Simulation summary

| compound | symmetry | system | theory | result |
|---|---|---|---|---|
| ordered Cd₀.₂Zn₀.₈Se | I4̄m2 | -3% (100) biaxial strain | Stillinger-Weber (force field) | average volume per atom 22.8 Å³ per atom |
| CuO | P4₂/mmc | fixed AgO cell | r2SCAN+rVV10 | density of states N(E) averaged over approximately E_F ± 0.2 eV 0.601 states/eV per atom; average v_F 2.843 10⁵ m/s |
| InGa₃Al₂N₆ | P4̄m2 | +3% (001) biaxial strain | PBE | strain energy E_s 14.34 meV per atom; average in-plane stress (tensile positive) 6.172 GPa |
| CdSn₃O₄ | P4mm | - | PBE0@PBE | computed energy band gap 1.59 eV |